First-principles data

- Sr2CuB2O6 (space group P21/c), neutral v_O defect (site 2 of 3), cell size N_atoms = 44: PBEsol+DMFT largest lasting moment of a d shell in the paramagnet 0.861 μB, largest instantaneous moment of a d shell 0.949 μB
- VMo11, (001)-cut slab, ~13 Å thick ({110} of the parent cubic lattice), outermost Mo replaced by W: DFT-r2SCAN work function 4.93 eV
- Nb2WSi3Ge3 (space group C2): DFT-r2SCAN transverse speed of sound in a polycrystal 4.114 km/s, elastic Debye temperature 548.4 K
- Hf2PSe (space group R3m): DFT-HSE06 density of states within about 0.4 eV of the Fermi level 0.478 states/eV per atom
- Nb4VC2N3 (space group Amm2), neutral Va_N defect (site 3 of 3), 50-atom cell, μi = μi(pure element): DFT-r2SCAN formation energy 3.17 eV
- Ca3Au4Ge2 (space group C2/m), neutral v_Ge defect, 36-atom cell, μi = μi(pure element): r2SCAN+SOC (remark: doubtful: it includes the strain energy of another functional's geometry) formation energy 1.24 eV
- In5Ga2AlN8 (space group P3m1), neutral v_Ga defect (site 2 of 2), 48-atom cell, μi = μi(pure element): DFT (LDA) (remark: doubtful: it includes the strain energy of another functional's geometry) formation energy 7.06 eV
- WMoSSe3 (space group P21/m), sheet, 4 layers: MACE-MPA-0+D3(BJ) (machine-learned potential) cleavage energy 0.50 J/m²
- TiCoNi2Si2 (space group P21/m), (0 0 1) surface plane, 13.9 Å thick layer: DFT-r2SCAN density of states within about 0.2 eV of the Fermi level 0.636 states/eV per atom
- LiTaCoAl (space group F-43m), neutral v_Ta defect, cell size N_atoms = 32: r2SCAN+rVV10 (remark: doubtful: the moment doesn't fit the electron count, so bands are partly filled on this k-mesh) net spin moment of the cell 1.445 μB, largest spin moment on one atom 0.204 μB
- Ti2Ge (space group I4/mcm), (101) surface, 15.6 Å film: WC work function 3.71 eV
- PdNi4Cu3 (space group P2/c), Ag substituting for Pd, 1 in 4: DFT-r2SCAN lattice constant a 4.357 Å, lattice constant b 5.145 Å, lattice constant c 8.383 Å, mean distance from the doped site to its 12 nearest neighbours 2.580 Å, change in volume per atom 0.470 %